Computed values

| formula | symmetry | case | functional | remark | result |
|---|---|---|---|---|---|
| SiH2I2 adsorbed on Si-terminated Mo3Si(110) precovered with 17.0 O per nm² | - | 1.35 nm² cell | rev-vdW-DF2 | the surface itself rearranges; the layer rearranges into a lower form than its reference; it may split as it lands; the layer has a lower arrangement that the search missed; the search may have missed a lower arrangement of the layer; may include a further rebuilding of the surface | shortest bond from adsorbate I to surface Si 2.57 Å; longest I-Si bond length within the adsorbate 2.60 Å; Si-H bond length within the adsorbate 1.48 Å |
| the reaction CH3CH2I* → CH2CH2I* + H* on Ru(0001) precovered with 2.9 PF3 per nm² | - | 1.02 nm² cell | harmonic transition-state theory on RPBE//rev-vdW-DF2 | - | log10 of the forward rate constant in s⁻¹ (200 °C) -0.4; log10 of the forward rate constant in s⁻¹ (300 °C) 1.8; log10 of the forward rate constant in s⁻¹ (400 °C) 3.3 |
| dissociation of adsorbed CH3CH2NHCH3 into adsorbed CH3CHNHCH3 and H on the Co/Si-terminated CoSi2(110) surface | - | - | harmonic transition-state theory on RPBE//rev-vdW-DF2 | - | log10 of the forward rate constant in s⁻¹ (200 °C) 0.8; log10 of the forward rate constant in s⁻¹ (300 °C) 2.8; log10 of the forward rate constant in s⁻¹ (400 °C) 4.3; log10 of the backward rate constant in s⁻¹ (300 °C, per site at unit coverages) 4.8; log10 of the reaction probability per collision from the gas (300 °C) -11.5 |
| palladium silicide Pd2Si | P-62m | iridium diffusing by the vacancy mechanism, on Pd's site, paired with a vacancy of Pd | PBEsol on r2SCAN geometries | not checked against measurements | solute-vacancy binding energy (positive if they attract) 0.15 eV |
| H interstitial defect in amorphous InGaZnO4, cooling rate = 270 K/ps | - | charge +1, as a hydroxyl whose O is bonded to In at 2.15 Å, Zn at 2.30 Å, In at 2.42 Å, with the next O 2.05 Å from H | r²SCAN | a learned potential made the glass; this method's wavenumbers just missed their lab check | O-H bond length 0.974 Å |
| β-Si3N4(0001) with 6.0 NH2 and 6.0 NH per nm², after adding 2.7 HCl per nm² | - | one impact of a neutral 50 eV Ar atom, incident along the normal, on a line that passes 1.67 Å from Cl 1.9 Å above the top and 1.51 Å from H 0.5 Å above the top, slab at 0 K | r²SCAN | not checked against measurements; a longer run might end differently; one trajectory, not a mean | lasting energy change (of the relaxed slab holding the Ar and whatever left it, at rest, over the untouched slab and the free projectile) 12.17 eV |
| Ge(111), with one H on each top Ge atom | - | etch step (*Ge)SiH2F + HF(g) + H2O(g) → *GeH + H2O(g) + SiH2F2(g) (HF breaking the last Si-Ge back bond, with H2O as the proton's relay), 1.25 nm² cell | r2SCAN+rVV10 | - | change in the cell's outward dipole (after the step, with any gaseous product gone, from the surface before the step) 0.07 e Å |
| Ni(CH3NC(CH3)NCH2)(ads) on NiAl(100) with outermost Al layer | - | - | rev-vdW-DF2 | - | Ni-N bond length within the adsorbate 2.19 Å |
| wurtzite GaN | P63mc | Si on N's site, neutral, 1 unpaired electron, 1e20 defects/cm³, averaged over directions | PBEsol (partly with r2SCAN force constants) + T-matrix and Boltzmann transport | the same calculation in r2SCAN missed its lab check; leaves out scattering by the defect's spin or reorientation; the change in the bonds probably reaches beyond the atoms calculated; from a small supercell, whose images affect the defect strongly | lattice thermal conductivity at 300 K (free paths limited by boundaries to 20 nm) 14.2 W/(m K); lattice thermal conductivity at 300 K (free paths limited by boundaries to 100 nm) 28.0 W/(m K); lattice thermal conductivity at 300 K (free paths limited by boundaries to 1000 nm) 46.3 W/(m K) |
| bare tetragonal SrTiO3(001), SrO-ended | - | ordered monolayer of the phosphonic acid C8H19O3P (R-PO(OH)2 → RPO3H* + H*, R = octyl, H* on a surface anion), 3.3 molecules per nm², 1 per cell | BEEF-vdW on rev-vdW-DF2 geometries | not checked against measurements | reaction energy per molecule (from the uncoated surface and the gas, negative if favourable) -3.23 eV |
| zinc oxide ZnO | P6_3mc | As substituting for O at an undissociated basal screw dislocation, Burgers vector 1/3⟨11-20⟩, line along ⟨11-20⟩, core structure: shuffle set, in the middle of a six-membered ring, one defect per 12.9 Å of line | r²SCAN | not checked against measurements | transition level above the bulk valence band (+3/+1, at the core) 0.69 eV; transition level above the bulk valence band (+3/+1, in the bulk) 0.16 eV; transition level above the bulk valence band (+1/0, in the bulk) 0.54 eV; transition level above the bulk valence band (0/-1, in the bulk) 1.13 eV |
| surface reaction CH3OH(ads) → CH3(ads) + OH(ads) on CH2CHCH2-covered Ir(111) (2.9 CH2CHCH2 per nm²) | - | 1.03 nm² cell | rev-vdW-DF2 | this method missed its lab check on clean surfaces' barriers; the program warned about an electronic state; a lower path, on which other bonds change too, may exist; it binds differently on the clean surface | energy of the transition state less that on the clean surface, both relative to the gas 0.03 eV |
| pristine Ag(111) | - | ordered monolayer of the phosphonic acid C18H39O3P (R-PO(OH)2 → RPO3* + H2, R = octadecyl), 3.97 molecules per nm², 2 per cell | rev-vdW-DF2 | this kind of calculation missed its lab check; such tilts were far too large | mean tilt of the tails from the surface normal 45 degrees |
| cubic Sc2O3 | Ia-3 | Al on Sc's site next to Zr on Sc's site, in its lowest form at each charge | HSE06 | not checked against measurements | change in formation energy at a hydrostatic volume change of -1.5% (charge -1, Fermi level at the valence band top) -44 meV; change in formation energy at a hydrostatic volume change of +1.5% (charge -1, Fermi level at the valence band top) 38 meV; change in formation energy at -2% biaxial strain in the (001) plane in the most favourable orientation (charge -1, Fermi level at the valence band top) -142 meV; change in formation energy at +2% biaxial strain in the (001) plane in the most favourable orientation (charge -1, Fermi level at the valence band top) -41 meV; change in formation energy at -1% strain under uniaxial stress along [110] in the most favourable orientation (charge -1, Fermi level at the valence band top) -50 meV; change in formation energy at +1% strain under uniaxial stress along [110] in the most favourable orientation (charge -1, Fermi level at the valence band top) -34 meV |
| a shorted capacitor of wurtzite Al0.67Sc0.33N (0001) between Ti-ended TiN(111) electrodes | - | 8 cation planes thick, ordered alloy with zigzag chains of the rarer cation, rock-salt TiN strained to fit the film, single domain, with Mg in place of all the outermost cations at its top interface, polarized away from the top interface | RPBE on r2SCAN+rVV10 geometries | the same calculation in HSE06 missed its lab check; the electrode is strained by up to 5.6% | electron barrier (interface that the polarization points away from) 1.44 eV; electron barrier (interface that the polarization points toward) 1.56 eV; hole barrier (interface that the polarization points away from) 1.54 eV; hole barrier (interface that the polarization points toward) 1.42 eV |
| B on Ti's site in amorphous Ti47N33O20 | - | mean over sites | RPBE on r2SCAN geometries | not checked against measurements; a learned potential made the glass; only 2 sites gave a value; sites were chosen for an easy hop of the host's atom | barrier to hop into a neighbouring Ti vacancy 0.73 eV |
| OH-terminated amorphous SiO2 (4.1 OH nm⁻²) | - | band of the O-H stretch of hydrogen-bonded OH bonded to Ru and Si (one mode per cell) at the reacting site before the step O-H* + O-Ru(C5H5)* → (O)2Ru* + CpH (earlier: RuCp2 binds at O-H and loses Cp as CpH), 1.5 nm² cell | r2SCAN+rVV10 | such values missed their lab check in r2SCAN+rVV10; one small patch, and a learned potential made the glass | harmonic wavenumber 3362 cm-1; harmonic wavenumber with D in place of H 2451 cm-1 |
| Pt_4 on clean rutile TiO2(110) | - | lowest form found, unreacted with the surface | rev-vdW-DF2 | the same calculation in r2SCAN+rVV10 missed its lab check; depends on the slab's thickness | binding energy per atom against isolated adatoms (positive if bound) 1.48 eV; energy to detach one atom as an isolated adatom 2.05 eV; energy per atom relative to the bulk metal 1.90 eV; energy to split into adsorbed clusters of 2 and 2 atoms 3.28 eV |
| Al(CH3CH(CH2)CH3)3 adsorbed on Al-terminated RuAl(100) precovered with 2.5 (Cp) per nm² | - | 1.61 nm² cell | optB88-vdW//rev-vdW-DF2 | the same calculation in rev-vdW-DF2 missed its lab check on clean surfaces | adsorption energy (negative if bound) -1.23 eV |
| 4H-SiC | P6_3mc | nearest-neighbor B(Si)–Mg(Si) pair, 4H polytype, charge -1, spin 1, on the quasi-cubic site of Si and the quasi-cubic site of Si, about C1 symmetry, nucleus: Mg with 4 C at 2.08 to 2.16 Å, part of the defect, 2.16 Å from the atom with the most spin | HSE06 | the ground state is unsure | quadrupole coupling eQVzz/h of ²⁵Mg -13.4 MHz; field-gradient asymmetry η 0.44; net spin on the atom (in its Voronoi cell) 0.114 electrons; net s spin on the atom (in its PAW sphere) -0.002 electrons; net p spin on the atom (in its PAW sphere) 0.035 electrons; net d spin on the atom (in its PAW sphere) 0.013 electrons |
| W(110)–amorphous SiO2–W(110) junction with O added at an areal density of 1.8 nm⁻² | - | W vacancy (in the electrode's outer plane; nearest its centre are O at 2.1 Å, O at 2.5 Å and W at 2.7 Å) in a stack | PBEsol on r2SCAN geometries | atoms' shifts narrowly missed their lab check; one small model of the interface; the stack has a lower, rebuilt form | initial-state O 1s binding-energy shift caused by the defect (one atom 2.1 Å from the defect's centre) -0.59 eV; initial-state O 1s binding-energy shift caused by the defect (one atom 2.5 Å from the defect's centre) -0.56 eV; initial-state W 4f binding-energy shift caused by the defect (one atom 2.7 Å from the defect's centre, the 3rd highest in value of 3 sorts there) -0.09 eV; initial-state W 4f binding-energy shift caused by the defect (mean over 2 atoms 2.7 Å from the defect's centre, the 2nd highest in value of 3 sorts there) -0.01 eV; initial-state W 4f binding-energy shift caused by the defect (mean over 2 atoms 2.7 Å from the defect's centre, the highest in value of 3 sorts there) 0.05 eV; initial-state W 4f binding-energy shift caused by the defect (one atom 2.8 Å from the defect's centre) 0.22 eV |
| (111) face of germanium capped with hydrogen atoms | - | neutral Se atom on Ge's site, 1.25 nm² cell | r2SCAN+rVV10 | - | mean length of the Se atom's bonds to the host (in the top atomic layer) 2.66 Å; mean length of the Se atom's bonds to the host (in the fourth atomic layer) 2.61 Å; mean length of the Se atom's bonds to the host (in the eighth atomic layer) 2.61 Å; mean length of the Se atom's bonds to the host (in the top atomic layer, without that site's H) 2.52 Å |
| hexagonal La2O3 | - | Ni(La), net spin 2 μB at charge -1 and 1 μB at charge -2, in a metastable form at charge -2 | DD-r2SCAN | it has rearranged away from the named sites | mass-weighted displacement ΔQ between the charge states (-1/-2) 7.78 amu^½ Å; largest displacement of an atom between the charge states (-1/-2) 0.88 Å |
| the reaction Ta(CH3)3Cl* → Ta(CH3)2Cl* + CH3* on Al-terminated Al3Ta(110) precovered with 2.9 C2H5 per nm² | - | 1.4 nm² cell | harmonic transition-state theory on optB88-vdW//rev-vdW-DF2 | the same calculation in rev-vdW-DF2 missed its lab check on clean surfaces' barriers; the saddle has no imaginary mode on a rigid slab | log10 of the forward rate constant in s⁻¹ (200 °C) 4.2; log10 of the forward rate constant in s⁻¹ (300 °C) 5.9; log10 of the forward rate constant in s⁻¹ (400 °C) 7.1; log10 of the backward rate constant in s⁻¹ (300 °C, per site at unit coverages) 5.0 |